DFT results

Formula & System & Functional & Remark & ¹⁷O quadrupolar coupling constant C_Q [MHz] & EFG asymmetry parameter η \\
\hline
amorphous InGaO_x (In/Ga = 1/5) & O atom (bonded to 3 Ga; 3.68 Å from the defect) at interstitial H (charge -1; as a hydroxyl; nearest metals Ga at 2.3 Å, Ga at 2.6 Å, In at 2.7 Å, Ga at 2.8 Å and Ga at 3.1 Å) & r2SCAN & such values missed their lab check; a learned potential made the glass; metals trap two of the electrons, and in HSE06 such forms are almost never as stable as charge +1 & 5.14 & 0.74 \\